DFT results

NaPaO3 (P4/nmm) | r²SCAN+rVV10 | modulus of rigidity 40 GPa | Young's modulus E 109 GPa
pyrite platinum diphosphide | r2SCAN | modulus of rigidity 133 GPa | Young's modulus E 324 GPa
Sr2PtO3 (Imm2) | r²SCAN+rVV10 | modulus of rigidity 62 GPa | Young's modulus E 158 GPa
Ba2NdN2 (Immm) | r²SCAN+rVV10 | modulus of rigidity 21 GPa | Young's modulus E 56 GPa
half-Heusler ZrIrAs (F-43m) | r2SCAN | modulus of rigidity 68 GPa | Young's modulus E 179 GPa
PdTl2In (Cmce) | r2SCAN | modulus of rigidity 8 GPa | Young's modulus E 23 GPa
NiGe(OH)6 (R-3) | r²SCAN+U | modulus of rigidity 64 GPa | Young's modulus E 158 GPa
Cu2PoO4 (I41/a) | r2SCAN | modulus of rigidity 63 GPa | Young's modulus E 169 GPa
Na2Ti9N12 (C2/m) | PBEsol | modulus of rigidity 91 GPa | Young's modulus E 227 GPa
SrCuMgGaSe4 (I-4) | r2SCAN | modulus of rigidity 18 GPa | Young's modulus E 47 GPa
CuZnSc2GaO6 (P2/m) | r2SCAN | modulus of rigidity 53 GPa | Young's modulus E 144 GPa
CsBe11Hf12VTe12 (Cm) | r²SCAN+rVV10 | modulus of rigidity 21 GPa | Young's modulus E 50 GPa
trivanadium tetrasulfide (P1) | r2SCAN | modulus of rigidity 47 GPa | Young's modulus E 112 GPa
Pd30Rh6Te23 (P1) | r2SCAN | modulus of rigidity 28 GPa | Young's modulus E 76 GPa
Sc15N17 (I4mm) | r²SCAN+rVV10 | modulus of rigidity 142 GPa | Young's modulus E 339 GPa
Ba6HfO8 (Fm-3m) | r2SCAN | modulus of rigidity 42 GPa | Young's modulus E 107 GPa